DFT results

Task: estimate the PET-OMat-S (machine-learned potential) result for Y3Ru2Al (P4/mmm).
Answer: Voigt–Reuss–Hill shear modulus 35.68 GPa, polycrystalline Young's modulus (Hill) 93.81 GPa, C<sub>11</sub> 144.1 GPa, C<sub>12</sub> 63.67 GPa, C<sub>13</sub> 62.96 GPa and C<sub>33</sub> 102.7 GPa

Task: estimate the r²SCAN result for trigonal B<sub>2</sub>PSb (P3m1).
Answer: Voigt–Reuss–Hill shear modulus 117.3 GPa, polycrystalline Young's modulus (Hill) 269.6 GPa, C<sub>11</sub> 295.7 GPa, C<sub>12</sub> 50.80 GPa and C<sub>13</sub> 25.05 GPa

Q: What does PET-OMAD-S (machine-learned potential) give for rhombohedral P<sub>4</sub>SbY<sub>5</sub> (R-3m)?
A: The Voigt–Reuss–Hill shear modulus is 52.19 GPa, the polycrystalline Young's modulus (Hill) is 129.0 GPa, the C<sub>11</sub> is 144.4 GPa, the C<sub>12</sub> is 41.07 GPa, the C<sub>13</sub> is 56.42 GPa and the C<sub>33</sub> is 135.0 GPa.

Task: estimate the ADP (force field) result for cubic Nb (Fd-3m).
Answer: Voigt–Reuss–Hill shear modulus 49.03 GPa, polycrystalline Young's modulus (Hill) 133.7 GPa, energy relative to bcc 240.4 meV per atom, Hill-averaged Poisson ratio 0.364, longitudinal sound velocity v<sub>l</sub> (polycrystalline) 5.263 km/s and shear sound speed (polycrystalline) 2.436 km/s
In the lab, Nb (Im-3m) shows a longitudinal speed of sound of 5068 m/s (293 K). In the lab, Nb (bcc, Im-3m) shows a shear modulus of 37.5 GPa, a Young's modulus of 103 GPa (298 K), a Poisson's ratio of 0.397 and a transverse speed of sound of 2100 m/s, or 2.1 km/s.

Task: estimate the r²SCAN result for orthorhombic FeRb<sub>2</sub>Se<sub>2</sub> (Ibam).
Answer: Voigt–Reuss–Hill shear modulus 9.32 GPa, polycrystalline Young's modulus (Hill) 24.60 GPa, largest single-site spin moment (m<sub>max</sub>) 3.440 Bohr magnetons, Hill-averaged Poisson ratio 0.320, longitudinal sound velocity v<sub>l</sub> (polycrystalline) 2.966 km/s and shear sound speed (polycrystalline) 1.526 km/s

Task: estimate the MACE-MPA-0 (machine-learned potential) result for tetragonal CoFeIn (I4mm).
Answer: Voigt–Reuss–Hill shear modulus 45.48 GPa, polycrystalline Young's modulus (Hill) 120.9 GPa, C<sub>11</sub> 141.4 GPa, C<sub>12</sub> 106.8 GPa, C<sub>13</sub> 103.8 GPa and C<sub>33</sub> 151.8 GPa

Q: What does MACE-MPA-0 (machine-learned potential) give for monoclinic MnNiPdPt (P2/m)?
A: The Voigt–Reuss–Hill shear modulus is 70.87 GPa, the polycrystalline Young's modulus (Hill) is 187.0 GPa, the Hill-averaged Poisson ratio is 0.319, the longitudinal sound velocity v<sub>l</sub> (polycrystalline) is 4.700 km/s, the shear sound speed (polycrystalline) is 2.421 km/s and the elastic Debye temperature θ<sub>D</sub> is 332.9 K.

Task: estimate the rVV10 result for VPtSSe3 (P3m1) (remark: doubtful: the cell is unstable against strain in DFT).
Answer: Voigt–Reuss–Hill shear modulus 19.06 GPa, polycrystalline Young's modulus (Hill) 50.78 GPa, C<sub>11</sub> 104.8 GPa, C<sub>12</sub> 59.53 GPa, C<sub>13</sub> 30.91 GPa and C<sub>33</sub> 50.14 GPa

Q: What does PET-OMat-S (machine-learned potential) give for Mn₂Ti₂CSi₂ (I4/mmm)?
A: The Voigt–Reuss–Hill shear modulus is 86.68 GPa, the polycrystalline Young's modulus (Hill) is 221.3 GPa, the C<sub>11</sub> is 323.5 GPa, the C<sub>12</sub> is 107.0 GPa, the C<sub>13</sub> is 72.62 GPa and the C<sub>33</sub> is 335.6 GPa.

Task: estimate the r²SCAN result for Zn₆SSeTe₄ (Cm).
Answer: Voigt–Reuss–Hill shear modulus 16.58 GPa, polycrystalline Young's modulus (Hill) 42.44 GPa, Hill-averaged Poisson ratio 0.279, longitudinal sound velocity v<sub>l</sub> (polycrystalline) 3.229 km/s and shear sound speed (polycrystalline) 1.786 km/s

Task: estimate the CHGNet 0.3.0 (machine-learned potential) result for Mg3HgN2O (P4/mmm).
Answer: Voigt–Reuss–Hill shear modulus 30.70 GPa, polycrystalline Young's modulus (Hill) 81.76 GPa, C<sub>11</sub> 161.5 GPa, C<sub>12</sub> 41.88 GPa, C<sub>13</sub> 35.54 GPa and C<sub>33</sub> 180.2 GPa

Q: What does PET-OMat-S (machine-learned potential) give for cubic InNiSe<sub>8</sub>Ti<sub>4</sub> (F-43m) (using the InCr<sub>4</sub>NiSe<sub>8</sub> cell parameters)?
A: The Voigt–Reuss–Hill shear modulus is 25.26 GPa, the polycrystalline Young's modulus (Hill) is 68.80 GPa, the C<sub>11</sub> is 115.7 GPa, the C<sub>12</sub> is 66.43 GPa, the C<sub>44</sub> is 25.69 GPa and the Hill-averaged Poisson ratio is 0.362.

Task: estimate the SevenNet-0 (machine-learned potential) result for monoclinic Ag<sub>7</sub>Au (C2/m) (using the Ag<sub>7</sub>Cu cell parameters).
Answer: Voigt–Reuss–Hill shear modulus 18.97 GPa, polycrystalline Young's modulus (Hill) 54.00 GPa, Hill-averaged Poisson ratio 0.423, longitudinal sound velocity v<sub>l</sub> (polycrystalline) 3.539 km/s, shear sound speed (polycrystalline) 1.291 km/s and elastic Debye temperature θ<sub>D</sub> 168.6 K

Q: What does PET-OMat-S (machine-learned potential) give for orthorhombic Ir<sub>2</sub>Mn<sub>3</sub>Ni<sub>6</sub>Pd (Pmm2)?
A: The Voigt–Reuss–Hill shear modulus is 96.06 GPa, the polycrystalline Young's modulus (Hill) is 243.1 GPa, the Hill-averaged Poisson ratio is 0.265, the longitudinal sound velocity v<sub>l</sub> (polycrystalline) is 5.152 km/s, the shear sound speed (polycrystalline) is 2.913 km/s and the elastic Debye temperature θ<sub>D</sub> is 417.6 K.

Task: estimate the rVV10 result for triclinic C<sub>10</sub>H<sub>10</sub>F<sub>2</sub>CdN<sub>6</sub>O<sub>2</sub> (P-1).
Answer: Voigt–Reuss–Hill shear modulus 8.33 GPa, polycrystalline Young's modulus (Hill) 22.24 GPa and Hill-averaged Poisson ratio 0.335

Q: What does MACE-MPA-0 (machine-learned potential) give for cubic Ir<sub>4</sub>N (Pm-3m)?
A: The Voigt–Reuss–Hill shear modulus is 88.95 GPa, the polycrystalline Young's modulus (Hill) is 241.5 GPa, the C<sub>11</sub> is 458.4 GPa, the C<sub>12</sub> is 195.1 GPa, the C<sub>44</sub> is 68.08 GPa and the Hill-averaged Poisson ratio is 0.358.

Task: estimate the SevenNet-l3i5 (machine-learned potential) result for orthorhombic LuO<sub>4</sub>Ta (Cmc2<sub>1</sub>).
Answer: Voigt–Reuss–Hill shear modulus 53.39 GPa, polycrystalline Young's modulus (Hill) 138.6 GPa, Hill-averaged Poisson ratio 0.298, longitudinal sound velocity v<sub>l</sub> (polycrystalline) 4.624 km/s, shear sound speed (polycrystalline) 2.481 km/s and elastic Debye temperature θ<sub>D</sub> 347.3 K

Q: What does SevenNet-l3i5 (machine-learned potential) give for tetragonal Hf<sub>5</sub>MoNi<sub>4</sub> (P4/mmm)?
A: The Voigt–Reuss–Hill shear modulus is 35.73 GPa, the polycrystalline Young's modulus (Hill) is 99.57 GPa, the C<sub>11</sub> is 209.9 GPa, the C<sub>12</sub> is 124.2 GPa, the C<sub>13</sub> is 131.2 GPa and the C<sub>33</sub> is 207.4 GPa.

Q: What does MACE-MPA-0 (machine-learned potential) give for trigonal Al<sub>2</sub>As<sub>6</sub>BIn<sub>3</sub> (P3m1)?
A: The Voigt–Reuss–Hill shear modulus is 23.56 GPa, the polycrystalline Young's modulus (Hill) is 62.88 GPa, the C<sub>11</sub> is 102.2 GPa, the C<sub>12</sub> is 50.65 GPa, the C<sub>13</sub> is 37.33 GPa and the C<sub>33</sub> is 114.7 GPa.

Task: estimate the GGA-PBEsol result for NaMnAsO4 (I-4).
Answer: Voigt–Reuss–Hill shear modulus 14.94 GPa, polycrystalline Young's modulus (Hill) 39.40 GPa, C<sub>11</sub> 56.13 GPa, C<sub>12</sub> 32.55 GPa, C<sub>13</sub> 29.47 GPa and C<sub>33</sub> 38.88 GPa

Task: estimate the GGA-PBEsol result for tetragonal Co<sub>2</sub>InY<sub>2</sub> (P4/mbm).
Answer: Voigt–Reuss–Hill shear modulus 40.91 GPa, polycrystalline Young's modulus (Hill) 106.9 GPa, C<sub>11</sub> 137.7 GPa, C<sub>12</sub> 68.76 GPa, C<sub>13</sub> 74.43 GPa and C<sub>33</sub> 117.3 GPa

Task: estimate the SevenNet-l3i5 (machine-learned potential) result for monoclinic Ca<sub>4</sub>GeSe<sub>6</sub>Sn (C2/m).
Answer: Voigt–Reuss–Hill shear modulus 25.21 GPa, polycrystalline Young's modulus (Hill) 63.61 GPa, Hill-averaged Poisson ratio 0.262, longitudinal sound velocity v<sub>l</sub> (polycrystalline) 4.256 km/s, shear sound speed (polycrystalline) 2.417 km/s and elastic Debye temperature θ<sub>D</sub> 268.4 K

Task: estimate the PET-MAD-S 1.6 (machine-learned potential) result for orthorhombic AgBiF<sub>4</sub> (Pmn2<sub>1</sub>).
Answer: Voigt–Reuss–Hill shear modulus 18.11 GPa, polycrystalline Young's modulus (Hill) 49.38 GPa, Hill-averaged Poisson ratio 0.363, longitudinal sound velocity v<sub>l</sub> (polycrystalline) 3.319 km/s, shear sound speed (polycrystalline) 1.540 km/s and elastic Debye temperature θ<sub>D</sub> 213.1 K

Q: What does SevenNet-0 (machine-learned potential) give for tetragonal Bi<sub>2</sub>MgO<sub>6</sub> (P-42<sub>1</sub>m)?
A: The Voigt–Reuss–Hill shear modulus is 43.38 GPa, the polycrystalline Young's modulus (Hill) is 115.0 GPa, the C<sub>11</sub> is 135.9 GPa, the C<sub>12</sub> is 93.71 GPa, the C<sub>13</sub> is 83.55 GPa and the C<sub>33</sub> is 206.5 GPa.